GaV3O8 in Cm by DFT-HSE06 -> net magnetization 0.00 μB per atom
triclinic Rb24Pb7GeF48 in P1 by DFT-r2SCAN -> net magnetization 0.00 μB per atom
MgCd7Te8 in F-43m, Ge on Cd's site by the study of a defect in HSE06 (with r2SCAN+rVV10's lattice and size correction) -> HSE06 donor ionization energy 0.92 eV, deepest defect level from the nearest band edge (HSE06) 0.84 eV
tetragonal ThOs2Ge2 in I4/mmm, (105) surface by DFT-r2SCAN -> work function φ 3.91 eV
monoclinic Bi3AsTe6 in P2_1/m by HSE06+D3 -> E_f -0.12 eV/atom
WO3 in Pbcm by DFT-HSE06 -> net magnetization 0.00 μB per atom
monoclinic AuRuTe4 in P2/m, (100) surface by DFT-r2SCAN -> surface formation energy 0.39 J m-2
trigonal Pd3Te4 in P-3m1 by DFT-r2SCAN -> E_f -0.34 eV/atom
Na2FeAlSi4O12 in C2 by r2SCAN+U -> bulk modulus B0 129 GPa
tetragonal Ag2WSe4 in I-42m, neutral vacancy on the tungsten sublattice by r2SCAN+rVV10 -> vacancy-induced change in total magnetic moment 0.00 Bohr magnetons
cubic La3BiO6 in I2_13 by DFT-r2SCAN -> self-trapping energy EST for electrons 0.89 eV, self-trapped electron level depth 2.37 eV, self-trapping energy of a metal- or metalloid-centered electron polaron 0.89 eV
tetragonal Fe4Pt5 in I4/mmm, (211) surface by DFT-r2SCAN -> work function φ 4.72 eV
alpha-quartz silica, neutral vacancy on the oxygen sublattice by DFT-r2SCAN -> vacancy-induced change in total magnetic moment 0.00 Bohr magnetons
CoPdGe2 in Pmc21 by DFT-r2SCAN -> G 76 GPa, modulus of elasticity 193 GPa
Y2SiTe in R-3m, (10-14) surface by DFT-r2SCAN (remark: on (10−14), C next to Y, H to Si and Y) -> dissociation barrier of adsorbed CH4 (r2SCAN) 1.24 eV, r2SCAN CH4(g) dissociative chemisorption barrier 1.056 eV, CH4 dissociated-state energy with the fragments next to each other (r2SCAN meta-GGA) 0.73 eV, transition-state energy ETS for dissociative adsorption of CH4 (r²SCAN) 1.06 eV
scheelite calcium tungstate by DFT-HSE06 -> theoretical smallest direct gap 5.69 eV, bandgap calculated with spin–orbit coupling (SOC) 5.65 eV